Simulation summary

Hf1 Mg4 O8 Ti1 (C2/m), neutral Ti-on-Mg antisite (4-fold site), calculated in a cell of 28 atoms by PBEsol (remark: doubtful: the moment doesn't fit the electron count, so bands are partly filled on this k-mesh) -> total spin magnetic moment of the cell 0.894 Bohr magnetons, largest single-site spin moment (m$_{max}$) 0.480 Bohr magnetons
ordered Si$_{0.5}$Ge$_{0.5}$(11-20) surface (P3m1), 5.9 Å thick hydrogen-passivated film by HSE06@PBE -> ionization potential 5.10 eV
Si3Ge2Sn (P3m1), neutral Ge vacancy (site 1 of 2), 24-atom cell, from the pure elements by r²SCAN (remark: doubtful: it includes the strain energy of another functional's geometry) -> defect formation enthalpy ΔH$_f$ 2.77 eV
Al2 N7 Sc4 Y1 (Cm), neutral vacancy on the Sc sublattice (site 4 of 4), 42-atom simulation cell, with respect to the elemental phases by PBE (remark: doubtful: it includes the strain energy of another functional's geometry) -> defect formation enthalpy ΔH$_f$ 8.82 eV